DFT results

* a-In–Ga–Zn–O with cation ratio In:Ga:Zn = 10:1:1, O atom (bonded to 2 In and 1 Ga; 3.92 Å from the defect) at an O vacancy (charge +2; the missing O was bonded to 4 In; nearest metals In at 2.2 Å, In at 2.5 Å, In at 2.6 Å, In at 2.6 Å and In at 3.7 Å): r²SCAN (remark: not checked against measurements; a learned potential made the glass; without the cell's charged background, about 0.2 eV higher per unit of positive charge; with the core hole its sign may differ) initial-state O 1s core-level binding energy shift relative to the O average in the defect-free film 0.07 eV, ΔE$_{B}$(O 1s, initial state) with respect to the same site in the defect-free cell 0.24 eV
* Ta(NMe2)5 adsorbed on bare amorphous InGaZnO4, coverage 0.86 per nm², intact: HSE06-D3//r2SCAN+rVV10 (remark: not checked against measurements; partly dissociated, with a bond stretched by over 18%; one small patch, and a learned potential made the glass; at best metastable, as a reacted form is lower in r2SCAN+rVV10; a bond of the surface opens) electronic adsorption energy ΔE$_{ads}$, exothermic negative -3.56 eV
* aqueous-phase [Ga(C$_{2}$H$_{5}$O$_{7}$P$_{2}$)(OH)(H$_{2}$O)$_{2}$]−, trigonal bipyramidal, singlet, ligand bound by 2 phosphoryl O, protonated at alcohol O and phosphoryl O; ligand, in any protonation state: 1-hydroxyethane-1,1-diphosphonate: ωB97M-V/SMD//B3LYP-D4 with no outer waters lowest Wiberg bond order from Ga to the ligand's phosphoryl O 0.51, highest Wiberg bond order from Ga to the ligand's phosphoryl O 0.55, WBO(Ga–OH) 0.75, WBI for the Ga–O$_{water}$ bond 0.33
* densified vitreous SiO$_{2}$, one Cl2 molecule, bottleneck geometry for a single cell: centre to nearest atom of the empty glass 1.81 Å, ring composition 9 Si and 9 O, shortest guest–glass separation Cl···O 2.54 Å: r2SCAN on r2SCAN+rVV10 geometries (remark: not checked against measurements; the glass is a bond-switching model; for the intact gas, which may also react with the glass) permeation activation energy E$_{P}$ (maximum along the most favorable pathway through the glass, measured from the free gas) 3.79 eV, diffusion activation energy E$_{D}$ (maximum along the most favourable pathway through the glass, measured from the most stable site) 3.05 eV
* Si-N cleavage reaction in the SiN_x wet etch by aqueous HCl (model cluster SiF$_{3}$-N(SiH$_{3}$)$_{2}$), 3 additional explicit water molecules, 1 M preassociated etchant, associative pathway: ωB97M-V/SMD//B3LYP-D4 (remark: this method missed its lab check) ΔG(separated reactants → adduct IM3) at 25 °C 14.8 kJ/mol, Gibbs energy of the fourth transition state relative to the separated reactants (Si-Cl forms and H transfer, 25 °C) 49.0 kJ/mol, G$_{rel}$ of the 4th intermediate (adduct, 25 °C, separated reactants as reference) 33.0 kJ/mol, free energy of TS5 (Si-N bond breaking) at 25 °C with respect to the separated reactants 42.5 kJ/mol, free energy of the product complex with respect to the isolated reactants at 25 °C 4.5 kJ/mol
* amorphous indium gallium oxide with an atomic In:Ga ratio of 3:1, In atom (bonded to 5 O at 2.07 to 2.24 Å), quenched sample no. 2, free of defects: r²SCAN (remark: such values missed their lab check, which had only other elements; a learned potential made the glass) ¹¹⁵In NQCC (C_Q) 210 MHz, EFG asymmetry parameter η 0.84
* rutile TiO$_{2}$ in P4$_{2}$/mnm, interstitial Ru (Ru$_\text{i}$), at the chemical-potential limit giving the lowest formation energy, Δμ(Ru) = 0 eV (elemental reference): r2SCAN with HSE06 band edges (remark: a lower state may be missing; not checked against measurements) formation energy at the VBM for charge state +4 -6.35 eV, formation energy at the VBM for charge state +3 -4.71 eV, formation energy at the VBM for charge state +2 -2.96 eV, E$_{form}$ (E$_{F}$ at midgap) 0.36 eV
* amorphous indium gallium oxide with an atomic In:Ga ratio of 1:1, Ga atom (neighbours O at 1.83, 1.85 and 1.89 Å; H at 1.64 Å; nearest metal In at 3.16 Å; 1.64 Å from the defect) at an O vacancy holding two H (charge 0; as two H on metals; the missing O was bonded to 1 In and 2 Ga; nearest metals Ga at 1.9 Å, Ga at 2.0 Å, In at 2.2 Å, In at 3.5 Å and Ga at 3.7 Å): HSE06 ΔSCF on r2SCAN geometries (remark: not checked against measurements; a learned potential made the glass) gallium 2p core-level binding energy minus its mean value in the film without defects 0.14 eV
* the gas-phase dissociative electron attachment e⁻ + Ni(OAc)2 → Ni(OAc)⁻ + OAc: ωB97M-V//ωB97X-D3(BJ) (remark: not checked against measurements; a ground state's spin is unsure) thermochemical threshold at 0 K 3.52 eV
* tetragonal P42/nmc HfO$_{2}$ with Sn substituting 37.5% of the cations, σ = 0, single SQS configuration, Hf$_{20}$Sn$_{12}$O$_{64}$: r2SCAN+rVV10 (remark: not checked against measurements; the tetragonal cell is distorted, and is tetragonal only on average) min(a$_{pc}$, b$_{pc}$, c$_{pc}$) 5.034 Å, intermediate edge length of the pseudocubic cell 5.081 Å, longest pseudocubic axis 5.284 Å
* SiClF on Si-terminated NbSi$_{2}$(10$\bar{1}$2): RPBE//rev-vdW-DF2 (remark: the same calculation in rev-vdW-DF2 missed its lab check) formation energy (gas-phase reference states: HF, SiH$_{4}$, HCl, H$_{2}$) -1.88 eV
* hydrogen-covered silicon (001) 2×1 surface, reaction Ge (second layer) + Si (top layer) → Ge (top layer) + Si (second layer) (direct exchange between the top two layers; the two bonded atoms swap places directly, with no adatom or vacancy to help), A = 2.36 nm² per surface cell: r2SCAN+rVV10 (remark: a bare dimer is flat rather than buckled in some state) zero-point correction to the activation barrier -0.09 eV, zero-point energy correction to the reaction energy -0.01 eV
* amorphous-phase In$_{2}$O$_{3}$, O atom (bonded to 4 In; 2.48 Å from the defect) at an O vacancy (charge +2; the missing O was bonded to 4 In; nearest metals In at 2.0 Å, In at 2.4 Å, In at 2.5 Å, In at 2.7 Å and In at 3.2 Å): LAK on r2SCAN geometries (remark: such values missed their lab check; a learned potential made the glass; includes a lasting rearrangement of the glass; the sign means little, as η is near 1) ¹⁷O C_Q 1.10 MHz
* MgO in Fm$\bar{3}$m, S substituting for O (SO): HSE (remark: the host's gap may be too narrow) ε(+/0) − E$_{v}$ 0.63 eV, E$_{c}$ − ε(+/0) 5.91 eV
* a free-standing (-201) film of 6 cation layers cut from β (C2/m) Ga2O3, indexed on a 12.2 × 3.0 × 5.8 Å cell, 2×1 cell, with 4 H2O taken up on each face per 45 Å² cell: r2SCAN on r2SCAN+rVV10 geometries (remark: not checked against measurements) energy relative to the bulk β (C2/m) phase and free H2O at 0 K -154.3 meV per cation
* clean Cu(110) surface after uptake of 2.8 H atoms/nm², surface area of 0.72 nm² per cell: r2SCAN+rVV10 mean Bader charge per added hydrogen atom bonded to 3 Cu -0.30 e, average H-Cu distance for added H with 3 bonded Cu neighbors 1.729 Å
* wurtzite-structure AlN with 16.7% of its cation sites occupied by Lu, (0001) film, -1% epitaxial strain, one Al$_{40}$Lu$_{8}$N$_{48}$ SQS supercell, single-domain state: r2SCAN+rVV10 (remark: this method missed its lab check) piezoelectric strain coefficient d$_{33}$,f of a clamped thin film, normal to the film plane 5.12 pm/V
* CoAl in Pm$\bar{3}$m, interstitial C (C$_\text{i}$), lowest-energy site, C coordinated by 2 Co and 4 Al, C from CH$_{4}$ with H$_{2}$ as by-product: PBEsol on rescaled r2SCAN geometries (remark: not checked against measurements; run without spin, though r2SCAN would give the crystal moments) solution energy without ZPE correction 4.77 eV, solution energy E$_{sol}$ with r²SCAN ZPE 4.25 eV
* Y5Ni2Bi in I4/mcm, r2SCAN structure: LAK ⟨v$_{F}$⟩ 2.26 ×10⁵ m/s
* an O vacancy with added N near the interface of amorphous Al2O3 on amorphous In3GaZn2O8, 6.7 Å into the amorphous In3GaZn2O8 from interface 2: TASK (remark: one site in one model; includes a wider rearrangement of the stack; the same calculation in HSE06 missed its lab check) E$_{t}$ − E$_{v}$ (+1/-1), a-In$_{3}$GaZn$_{2}$O$_{8}$ 1.01 eV
* gas-phase reaction Ge2H6 → GeH(GeH3) + H2: PBE0-D3(BJ) absolute wavenumber of the transition state's imaginary normal mode 1132 1/cm, shortest Ge-H distance in the transition state (breaking bond) 1.577 Å, longest Ge-H distance in the transition state (breaking bond) 1.699 Å, TS H-H distance (new bond) 1.264 Å
* single Ta atom on unsupported 1H-phase TaS$_{2}$ monolayer with one substitutional O at an upper-face S site: r2SCAN+rVV10 on rev-vdW-DF2 geometries (remark: this method missed its lab check; noisy, as this method makes the sheet falsely magnetic) E$_{sheet}$ + E$_{free}$ atom − E$_{sheet}$+atom at the most stable site 7.84 eV, transition-state energy relative to the isolated atom, for passage through the sheet -4.92 eV, lowest-energy-site energy with respect to an adatom on the pristine monolayer -0.89 eV, energy of the penetration transition state referenced to the adatom on the pristine sheet 2.03 eV
* 3C-SiC in F$\bar{4}$3m, Se substituting for C (SeC), 1 × 10²⁰ cm⁻³ defects in the +1 charge state, 1 unpaired electron each, excluding scattering by free carriers: r2SCAN + T-matrix and Boltzmann transport (remark: this method missed its lab check on dopants that give free carriers; the defect's scattering is probably a little low; leaves out scattering by the defect's spin or reorientation; may not be converged in the phonon mesh; sensitive to a small gap between the defect's levels) lattice thermal conductivity at 300 K with a boundary scattering length of 20 nm 29.5 W/mK, lattice thermal conductivity at 300 K with a boundary scattering length of 100 nm 63.0 W/mK, lattice thermal conductivity at 300 K with a boundary scattering length of 1000 nm 102 W/mK
* the reaction W((CH3)3CN)2(N(CH3)2)2* + H* → W((CH3)3CN)2(N(CH3)2)* + HN(CH3)2* on W(110): harmonic transition-state theory on rev-vdW-DF2 (remark: this method missed its lab check on barriers) log10 of the forward rate constant in s⁻¹ at 200 °C, per site at unit coverages -1.6, log10 of the forward rate constant in s⁻¹ at 300 °C, per site at unit coverages 1.2, log10 of the forward rate constant in s⁻¹ at 400 °C, per site at unit coverages 3.2, log10 of the reverse rate constant in s⁻¹ at 300 °C, per site at unit coverages -1.1
* a-HfO$_{2}$ (6.7 OH/nm²), reaction O-H* + Ru(chd)(CO)3 → O-Ru(CO)3(chd·H)* (Ru(chd)(CO)3 = tricarbonyl(1,3-cyclohexadiene)ruthenium), 1.19 nm² periodic slab, gas held at 10 Pa: transition-state theory on r2SCAN+rVV10 (remark: this method missed its lab check on sticking probabilities; a lower path may exist; includes a surface proton's move; one patch of a glass that a learned potential made; the product can fall back, so it assumes a further step that takes 1 s; with estimated vibrations) base-10 logarithm of the per-site net rate in s⁻¹ at 150 °C, assuming no competing reactions -22.2, base-10 logarithm of the per-site net rate in s⁻¹ at 250 °C, assuming no competing reactions -20.7, base-10 logarithm of the per-site net rate in s⁻¹ at 350 °C, assuming no competing reactions -19.6, base-10 logarithm of the per-site net rate in s⁻¹ at 450 °C, assuming no competing reactions -18.9
* In interstitial in a-Si$_{4}$O$_{5}$N$_{2}$, E$_{F}$ − E$_{VBM}$ = E$_{g}$/2: PBEsol on r2SCAN geometries (remark: not checked against measurements; a learned potential made the glass) minimum-energy charge state q 1 e
* reaction NiCp2* → Ni(cyclo[CCHCHCHCH])(Cp)* + H* on Ni/Si-terminated NiSi(111): harmonic transition-state theory on r2SCAN+rVV10//rev-vdW-DF2 (remark: the same calculation in rev-vdW-DF2 missed its lab check on barriers) log10 of the rate constant of the forward reaction in s⁻¹ at 200 °C 4.6, log10 of the rate constant of the forward reaction in s⁻¹ at 300 °C 6.1, log10 of the rate constant of the forward reaction in s⁻¹ at 400 °C 7.1, log10 of the reverse rate constant in s⁻¹ at 300 °C, per site at unit coverages -12.4, log10 of the reactive sticking probability at 300 °C 0.0
* vitreous MgSiO$_{3}$, reaction Si-O + HF → Si-F + H-O of one molecule with one Si-O bond, at a representative 1.61 Å Si–O bond, with the attacked Si coordinated by 4 O, and the leaving O by 2 Si and 1 Mg at 126° and 130° to that bond: PBE0-D3(BJ) on r2SCAN+rVV10 geometries (remark: a learned potential made the glass) calculated band gap at Γ of the host cell before the molecule is added 6.43 eV, calculated Γ-point band gap of the supercell in the pre-reaction complex 6.37 eV
* clean C54-TiSi$_{2}$(001), tetrakis(dimethylamido)hafnium adsorbed on a full inhibitor layer of trimethoxy(propyl)silane (bound by Si(nPr)(OMe)3 → SiC5H13O2* + CH3O*; 1.3 per nm²), A = 1.57 nm² per cell: rev-vdW-DF2//r2SCAN+rVV10 (remark: not checked against measurements; the slab has a lower form) ΔE$_{ads}$ for the molecularly adsorbed state (negative = stable) -0.67 eV
* dissociative (e,2e) reaction of gas-phase CoBr$_{3}$ leading to neutral CoBr$_{2}$ and the Br⁺ ion: PBE0-D3(BJ)//ωB97X-D3(BJ) (remark: not checked against measurements) thermochemical threshold at 0 K 13.23 eV
* VZn$_{3}$ in Pm$\bar{3}$m: RPBE//rev-vdW-DF2 (remark: not checked against measurements) harmonic ΔG of formation at 200 °C 0.008 eV/atom, harmonic ΔG of formation at 300 °C 0.017 eV/atom, harmonic ΔG of formation at 400 °C 0.026 eV/atom
* dissociation of Al(acac)* into Al* and acac* on Mo(110), acac: acetylacetonate: harmonic transition-state theory on RPBE//rev-vdW-DF2 (remark: DFT didn't follow the whole path) log10 of the rate constant of the forward reaction in s⁻¹ at 200 °C 7.0, log10 of the rate constant of the forward reaction in s⁻¹ at 300 °C 8.2, log10 of the rate constant of the forward reaction in s⁻¹ at 400 °C 9.0, log10 of the reverse rate constant in s⁻¹ at 300 °C, per site at unit coverages 7.7